Calculated properties

Within r²SCAN molecular dynamics, the recoil ejection of GaCl from the surface of initially clean GaAs(110) with 3.0 Cl atoms added per nm² (outward-normal kick to the whole GaCl group incl. shared ligands, 3 Ga-As and 1 Cl-Ga bonds to the surface, Ga 1.91 Å below the highest atom, 1.35 nm² cell, 0 K, one trajectory, 5.882 eV recoil) is found to have a largest slab-atom displacement at the moment the ejected GaCl comes clear of 1.06 angstrom.

Within r²SCAN-D4//ωB97X-D3(BJ), the reactant complex of the gas-phase abstraction Mo((CH3)3CN)2(N(CH3)2)2 + CH3 → Mo(CH3C(CH2)(CH3)N)((CH3)3CN)(N(CH3)2)2 + CH4 (doublet spin state) (remark: not checked against measurements) is found to have a relative enthalpy at 298 K (vs. separated reactants) of -8.3 kJ/mol.

MoCl4 on Si-terminated Mo3Si(110) with a preadsorbed CH3 density of 7.4 × 10¹⁴ cm⁻² (1.35 nm² of surface per periodic cell) was studied in optB88-vdW//rev-vdW-DF2 (remark: the same calculation in rev-vdW-DF2 missed its lab check on clean surfaces; the layer has a lower arrangement that the search missed), where its adsorption energy (negative values indicate binding) equals -0.48 eV.

Within PBEsol on HSE06 geometries, B on Si's site next to F on C's site in 4H-SiC (space group P63mc) (4H polytype, charge +1, spin 1/2, on the hexagonal site of Si and the quasi-cubic site of C, about C1 symmetry, nucleus: Si with 4 C at 1.88 to 1.89 Å, 2.89 Å from the atom with the most spin) (remark: this charge is never the stable one) is found to have a local spin population from Voronoi analysis of 0.022 electrons.

Substitutional Cr on the Ga site in cubic GaSb (global-minimum configuration found for each charge state) was studied in r2SCAN meta-GGA (remark: not checked against measurements), where its Ω_rel at q = 0 equals 1.7 Å3, its lowest (most negative or least positive) strain derivative of the formation energy among defect orientations, (001) biaxial tension, q = 0 equals -37 meV/%, its biaxial strain coefficient of the defect formation energy ((001) plane, tensile positive), highest value over all orientations, charge state 0 equals 9 meV/%, its lowest slope of formation energy vs. tensile strain among defect orientations, uniaxial stress along [110], charge 0 equals -52 meV/% and its strain derivative of the defect formation energy for uniaxial stress along [110] (tensile strain positive), charge state 0, maximum over defect orientations equals 16 meV/%.

A Zn vacancy neighboring substitutional Ga on the Zn site in B4 OZn (net magnetization 1 μB (q = 0), 0 μB (q = -1)) was studied in HISS (remark: such barriers missed their lab check, and real ones can be far lower), where its height of the crossing point above the initial-state minimum in the configuration coordinate diagram, electron capture at q = 0 equals 0.22 eV, its nonradiative electron capture barrier in the Marcus approximation, charge state 0 before capture equals 0.32 eV and its Eb (Marcus), hole capture, q = -1 equals 0.03 eV.

Within PBEsol + Landauer transport, Ni substituting for Al at the Σ7 (321)[-111] symmetric tilt grain boundary in CsCl-type RuAl (3.0 solute atoms per nm²) (remark: the same calculation in r2SCAN missed its lab check on pure metals' clean boundaries; may not be converged) is found to have an excess specific resistance relative to the clean boundary of 0.18 fΩ m², an ASR (area-specific resistance) of 1.25 fΩ m², a 1 − T̄ (T̄ = mean electron transmission probability) of 63.2 % and a Landauer–Büttiker conductance per unit area of 0.5043 ×10¹⁵ S/m².

Cl stripping from SiClN(C(CH3)(NCH(CH3)2))(CH(CH3)2)* to SiN(C(CH3)(NCH(CH3)2))(CH(CH3)2)* + Cl* on NiSi(010) with Ni/Si termination (axes b < a < c) was studied in harmonic transition-state theory on r²SCAN+rVV10//rev-vdW-DF2 (remark: the same calculation in rev-vdW-DF2 missed its lab check on barriers; the surface itself rearranges), where its log10 of the reverse rate constant in s⁻¹ at 300 °C, per site at unit coverages equals 2.3.

An N atom (bonded to 2 C and Ta, and to Zn of the surface) of intact adsorbed Ta(NMe2)5 on bare, unpassivated amorphous InGaZnO4 (areal coverage of 0.86 per square nanometer) was studied in HSE06 ΔSCF on r²SCAN+rVV10 geometries (remark: not checked against measurements; one small patch, and a learned potential made the glass; partly dissociated, with a bond stretched by over 18%; at best metastable, as a reacted form is lower; a bond of the surface opens), where its nitrogen 1s core-level binding-energy shift relative to N bonded to 2 C and Ta in gaseous Ta[N(CH3)2]5, mean of 5 atoms of this kind equals 0.84 eV.

Within RPBE on rescaled r²SCAN geometries, a Cl interstitial in B2Nb (space group P6/mmm) (alternative low-energy site, Cl coordinated by 2 B, 1.11 Å from the nearest ideal B position) (remark: not checked against measurements; the real crystal is probably full of vacancies, unlike this ideal one; the small cell strains the interstitial, raising its energy) is found to have a relative energy E_rel with respect to the site most favoured by r2SCAN (Cl with 1 neighbouring B, no zero-point correction) of 0.27 eV.

Within HSE06-D3(BJ)//r²SCAN+rVV10, the reaction O-H* + AlMe3 → O-AlMe2* + CH4 (first ligand exchange) on hydroxylated beta-Ga2O3 (010) surface with 5.8 terminal and 5.8 bridging OH groups per square nanometre (cell cross-section 1.37 nm² parallel to the surface) (remark: not checked against measurements) is found to have an E_ads before reaction (negative = bound) of -1.54 eV, a ΔE_rxn from the separated reactants to the separated products of -3.03 eV, a reaction energy for the lowest-energy site found, between separated reactants and separated products of -3.11 eV, a reaction energy from separated reactants to adsorbed products, before desorption of -3.23 eV and a desorption energy of the volatile product of 0.20 eV.

A Ga atom (bonded to 4 O; 2.58 Å from the defect) at interstitial H (charge +1; as a hydroxyl; nearest metals Zn at 2.3 Å, Zn at 2.4 Å, Zn at 2.4 Å, Ga at 2.6 Å and Zn at 3.1 Å) in amorphous ternary oxide containing gallium and zinc in a mole ratio of 1 to 5 was studied in HSE06 on r²SCAN geometries (remark: such values missed their lab check; a learned potential made the glass; includes a lasting rearrangement of the glass), where its C_Q (e²qQ/h) of ⁷¹Ga equals 14.1 MHz.

HF2⁻-mediated Si–N bond breaking in the SiF3-NHSiH3 cluster model of silicon nitride in water (associative pathway, 4 additional explicit waters, etchant concentration 1 mol/L) was studied in LC-ωPBE-D3(BJ)/SMD//B3LYP-D4 (remark: this method missed its lab check), where its Gibbs energy change ΔG for forming the prereaction complex from the separated reactants at 25 °C equals 25.3 kJ/mol, its Gibbs free energy at 25 °C of adduct intermediate Int1 referenced to the infinitely separated reactants equals -18.1 kJ/mol, its relative Gibbs energy of the adduct INT2 (25 °C, separated reactants as zero) equals -4.9 kJ/mol, its Gibbs free energy of the third intermediate (adduct) relative to the separated reactants at 25 °C equals -55.9 kJ/mol, its ΔG‡ of TS4 measured from the separated reactants at 25 °C (Si–N scission and H transfer) equals -24.0 kJ/mol and its Gibbs free energy of the product complex relative to the separated reactants at 25 °C equals -67.5 kJ/mol.

The reaction O-GaCl2* + H → O-GaCl* + HCl (ligand's removal by a hydrogen atom; following O-H* + GaCl3 → O-GaCl2* + HCl; the grafted Ga is bonded to one O and one OH of the surface) on OH-terminated α-cristobalite SiO2(101), 4.9 single SiOH/nm² (cell cross-section 1.63 nm² parallel to the surface) was studied in r²SCAN+rVV10, where its ZPE shift of the forward reaction barrier, from the adsorbed state equals 0.01 eV, its ZPE correction to the apparent activation barrier, measured from the separated reactants equals 0.04 eV, its zero-point energy correction to the adsorption energy before reaction equals 0.03 eV and its change in zero-point energy from the separated reactants to the separated products equals 0.13 eV.

Within G0W0@ωB97X-D3(BJ)//ωB97X-D3(BJ), gaseous Sb(CF3)2 (name: bis(trifluoromethyl)antimony) (remark: not checked against measurements) is found to have a BE of occupied level 1 (levels counted from the highest, degeneracies grouped) of 9.6 eV, a BE of occupied level 2 (levels counted from the highest, degeneracies grouped) of 11.0 eV, a BE of occupied level 3 (levels counted from the highest, degeneracies grouped) of 11.3 eV, a BE of occupied level 4 (levels counted from the highest, degeneracies grouped) of 12.0 eV, a BE of occupied level 5 (levels counted from the highest, degeneracies grouped) of 15.3 eV and a BE of occupied level 6 (levels counted from the highest, degeneracies grouped) of 15.9 eV.

The reaction O-AlEt2* + OH → O-AlEt(OH)* + Et (ligand's substitution by a radical; following O-H* + AlEt3 → O-AlEt2* + C2H6; the grafted Al is bonded to one O and one OH of the surface) on hydroxylated α-Al2O3(0001), with 15.3 bridging OH per nm² (1.37 nm² cell) was studied in rev-vdW-DF2//r²SCAN+rVV10 (remark: not checked against measurements; an electron probably moves on adsorption; the surface has already gained unpaired spins), where its E_ads before reaction (negative = bound) equals -2.27 eV.